Calculated properties

Q: What does PBEsol give for SnCuO2 in P4mm?
A: The calculated band-gap energy is 0.00 eV.